{"compound": "CsK2Cu3As2", "space_group": "R-3m, No. 166", "method": "r²SCAN+rVV10", "formation energy from the elements [eV/atom]": -0.4}
{"compound": "C4H12O14P2Zn", "space_group": "P-1, No. 2", "method": "r²SCAN+rVV10", "average Zn Bader charge [e]": 1.49, "average H Bader charge [e]": 0.47, "average C Bader charge [e]": 1.10, "average P Bader charge [e]": 3.87, "average O Bader charge [e]": -1.38}
{"compound": "Ca3La2Sb3O14", "space_group": "C2/m, No. 12", "method": "r²SCAN", "Vzz(La) [×10²¹ V/m²]": 12.6, "asymmetry parameter of the electric field gradient at La": 0.98, "size of the La NMR quadrupolar coupling CQ [MHz]": 62.9, "highest pure quadrupole resonance frequency of lanthanum [MHz]": 12.1}
{"compound": "Sc5BeAl4", "space_group": "P4/mmm, No. 123", "method": "r²SCAN", "average Sc Bader charge [e]": 1.29, "average Be Bader charge [e]": -1.24, "average Al Bader charge [e]": -1.31}
{"compound": "Sr2Rh2Ga", "space_group": "C2/c, No. 15", "method": "r²SCAN", "Fermi-level DOS projected onto Sr 4d orbitals (per eV per Sr atom)": 0.21, "Fermi-level DOS projected onto Rh 4d orbitals (per eV per Rh atom)": 0.36, "Fermi-level DOS projected onto Ga 4s orbitals (per eV per Ga atom)": 0.064, "Fermi-level DOS projected onto Ga 4p orbitals (per eV per Ga atom)": 0.38}
{"compound": "Ca2ZrMoO6", "space_group": "P21/c, No. 14", "method": "r²SCAN+U", "net spin moment [μ_B/atom]": 0.0}
{"compound": "BaPd2Bi2", "space_group": "I4/mmm", "method": "HSE", "calculated band gap [eV]": 0.0}
{"compound": "AuGeTe2", "space_group": "Pmm2, No. 25", "method": "r²SCAN+rVV10", "calculated fundamental gap including spin–orbit effects [eV]": 0.00}